DFT results

bare Ta(110), ordered monolayer of the phosphonic acid C4H11O3P (R-PO(OH)2 → RPO3* + H2, R = butyl) by optB88-vdW on rev-vdW-DF2 geometries (remark: not checked against measurements; a small difference, which magnifies errors) → energy change per molecule added on taking the packing density from 3.72 to 4.35 per nm² (negative if energy is released) -3.2 eV, energy change per molecule added on taking the packing density from 4.35 to 5.21 per nm² (negative if energy is released) -2.3 eV
bare Ag(111), ordered monolayer of the phosphonic acid C6H7O3P (R-PO(OH)2 → RPO3H* + ½ H2, R = phenyl) by BEEF-vdW on rev-vdW-DF2 geometries (remark: not checked against measurements; a small difference, which magnifies errors) → energy change per molecule added on taking the packing density from 3.47 to 3.97 per nm² (negative if energy is released) -1.0 eV, energy change per molecule added on taking the packing density from 3.97 to 4.63 per nm² (negative if energy is released) -0.7 eV
clean TiC(100) surface, ordered monolayer of the thiol C8H18S (R-SH → RS* + ½ H2, R = octyl) by rev-vdW-DF2 (remark: not checked against measurements; a small difference, which magnifies errors) → energy change per molecule added on taking the packing density from 3.57 to 4.29 per nm² (negative if energy is released) -0.2 eV, energy change per molecule added on taking the packing density from 4.29 to 5.36 per nm² (negative if energy is released) -1.2 eV
pristine (110) surface of rutile TiO2, ordered monolayer of the carboxylic acid C12H24O2 (R-COOH → RCOO* + H*, R = undecyl, H* on a surface anion) by optB88-vdW on rev-vdW-DF2 geometries (remark: not checked against measurements; sensitive to the slab's thickness; a small difference, which magnifies errors) → energy change per molecule added on taking the packing density from 2.61 to 3.49 per nm² (negative if energy is released) -2.7 eV
bare AlN(10-10), ordered monolayer of the thiol C11H22S (R-SH → RS* + H*, R = undec-10-enyl, H* on a surface anion) by rev-vdW-DF2 (remark: not checked against measurements; a small difference, which magnifies errors) → energy change per molecule added on taking the packing density from 2.59 to 3.24 per nm² (negative if energy is released) -3.9 eV, energy change per molecule added on taking the packing density from 3.24 to 4.32 per nm² (negative if energy is released) -3.6 eV
pristine (110) surface of rutile SnO2, ordered monolayer of the phosphonic acid C11H26NO3P (R-PO(OH)2 → RPO3H* + H*, R = 11-aminoundecyl, H* on a surface anion) by BEEF-vdW on rev-vdW-DF2 geometries (remark: not checked against measurements; sensitive to the slab's thickness; a small difference, which magnifies errors; at one density or more, a proton has passed between the heads, so the equation gives their average form; at one density or more, protons moved, so the layer isn't quite the equation's product) → energy change per molecule added on taking the packing density from 2.33 to 3.11 per nm² (negative if energy is released) -2.3 eV
pristine (111) facet of Ni, ordered monolayer of the phosphonic acid C11H26NO3P (R-PO(OH)2 → RPO3H* + ½ H2, R = 11-aminoundecyl) by optB88-vdW on rev-vdW-DF2 geometries (remark: not checked against measurements; a small difference, which magnifies errors) → energy change per molecule added on taking the packing density from 3.21 to 3.85 per nm² (negative if energy is released) -2.6 eV, energy change per molecule added on taking the packing density from 3.85 to 4.81 per nm² (negative if energy is released) -3.3 eV
clean TiN(100) surface, ordered monolayer of the carboxylic acid C19H38O2 (R-COOH → RCOO* + ½ H2, R = octadecyl) by BEEF-vdW on rev-vdW-DF2 geometries (remark: not checked against measurements; a small difference, which magnifies errors) → energy change per molecule added on taking the packing density from 3.20 to 3.74 per nm² (negative if energy is released) -4.4 eV, energy change per molecule added on taking the packing density from 3.74 to 4.48 per nm² (negative if energy is released) -3.6 eV
bare W(110), ordered monolayer of the phosphonic acid C6H7O3P (R-PO(OH)2 → RPO3H* + ½ H2, R = phenyl) by BEEF-vdW on rev-vdW-DF2 geometries (remark: not checked against measurements; a small difference, which magnifies errors; at one density or more, a ring has leant over, and binds through its carbons; at one density or more, a proton has passed between the heads, so the equation gives their average form) → energy change per molecule added on taking the packing density from 3.54 to 4.04 per nm² (negative if energy is released) 0.3 eV, energy change per molecule added on taking the packing density from 4.04 to 4.72 per nm² (negative if energy is released) -4.6 eV
clean NiAl(110) surface, ordered monolayer of the amine C10H6F17N (R-NH2 → RNH2*, R = 1H,1H,2H,2H-perfluorodecyl) by BEEF-vdW on rev-vdW-DF2 geometries (remark: not checked against measurements; a small difference, which magnifies errors) → energy change per molecule added on taking the packing density from 2.47 to 2.89 per nm² (negative if energy is released) -1.0 eV, energy change per molecule added on taking the packing density from 2.89 to 3.46 per nm² (negative if energy is released) -1.4 eV